First-principles data

antiparallel bilayer of GaSe-type AlS on H-MoTe2 sliding from AbA BaaB to AbA CbbC stacking, sites lettered from the bottom, anions in capitals, strained to a common lattice by rev-vdW-DF2 (remark: not checked against measurements; sensitive to the choice of valence shells) => interlayer binding energy (in AbA BaaB stacking) 18.96 meV/Å², sliding barrier (out of AbA BaaB stacking) 20.63 meV per unit cell, sliding barrier per area (out of AbA BaaB stacking) 1.896 meV/Å², sliding barrier (out of AbA CbbC stacking) 6.49 meV per unit cell, peak interlayer shear stress (out of AbA BaaB stacking) 391 MPa
single-layer GaS on top of polar single-layer α-In2Se3, 2×2 on √3×√3 cells, rotated by 30°, the polar layer strained to fit, the polar layer's dipole towards GaS, which lies on its fourfold side by r²SCAN+rVV10 (remark: not checked against measurements) => interlayer BE 11.64 meV Å⁻², perpendicular distance between facing atomic planes of neighbouring layers 3.470 Å, electrostatic potential jump across the slab, top minus bottom vacuum 1.347 V, polar-layer-to-GaS electron transfer per unit area -0.83 ×10¹² cm⁻²
monolayer GaSe on a polar monolayer of α-In2Se3-type Ga2Se3, 1×1 on 1×1 cells, the polar layer strained to fit, the polar layer's dipole towards GaSe, which lies on its fourfold side by rev-vdW-DF2 (remark: not checked against measurements) => interlayer BE 15.94 meV Å⁻², perpendicular distance between facing atomic planes of neighbouring layers 3.180 Å, electrostatic potential jump across the slab, top minus bottom vacuum 1.099 V
parallel-stacked bilayer MoS2 along the AbA BcB → AbA CaC sliding path, sites lettered from the bottom, anions in capitals by rev-vdW-DF2 (remark: not checked against measurements; sensitive to the choice of valence shells) => interlayer BE 22.48 meV Å⁻², interlayer sliding barrier 16.21 meV per unit cell, lateral sliding barrier divided by the in-plane cell area 1.870 meV Å⁻², critical shear stress for interlayer sliding 518 MPa
bilayer of MoSSe (S-Mo-Se from the bottom) on WSe2 sliding from AbA BaB to AbA CbC stacking, sites lettered from the bottom, anions in capitals, strained to a common lattice by rev-vdW-DF2 (remark: not checked against measurements; sensitive to the choice of valence shells) => interlayer E_bind for AbA BaB stacking 22.93 meV Å⁻², barrier to interlayer sliding (initial stacking AbA BaB) 24.67 meV per unit cell, energy barrier per unit area for sliding out of AbA BaB stacking 2.676 meV Å⁻², sliding barrier height (initial stacking AbA CbC) 6.43 meV per unit cell, maximum interlayer shear stress for sliding out of AbA BaB stacking 588 MPa
monolayer WS2 on a polar monolayer of α-In2Se3-type Al2Se3, 2×2 on √3×√3 cells, rotated by 30°, the polar layer strained to fit, the polar layer's dipole away from WS2, which lies on its sixfold side by r²SCAN+rVV10 (remark: not checked against measurements) => interlayer BE 15.57 meV Å⁻², perpendicular distance between facing atomic planes of neighbouring layers 3.490 Å, electrostatic potential jump across the slab, top minus bottom vacuum -2.054 V, polar-layer-to-WS2 electron transfer per unit area 1.36 ×10¹² cm⁻²
bilayer of WSSe (Se-W-S from the bottom) on MoSSe (S-Mo-Se from the bottom) sliding from AbA BcB to AbA CaC stacking, sites lettered from the bottom, anions in capitals, strained to a common lattice by rev-vdW-DF2 (remark: not checked against measurements; sensitive to the choice of valence shells) => interlayer E_bind for AbA CaC stacking 22.24 meV Å⁻², barrier to interlayer sliding (initial stacking AbA CaC) 15.20 meV per unit cell, energy barrier per unit area for sliding out of AbA CaC stacking 1.682 meV Å⁻², sliding barrier (out of AbA BcB stacking) 14.33 meV per unit cell, maximum interlayer shear stress for sliding out of AbA CaC stacking 453 MPa
antiparallel bilayer of WSi2N4 on MoSi2N4 sliding from AbBcBbA BaAcAaB to AbBcBbA CbBaBbC stacking, sites lettered from the bottom, anions in capitals, strained to a common lattice by DFT (LDA) (remark: not checked against measurements; the LDA lacks long-range dispersion) => interlayer binding energy (in AbBcBbA BaAcAaB stacking) 12.22 meV/Å²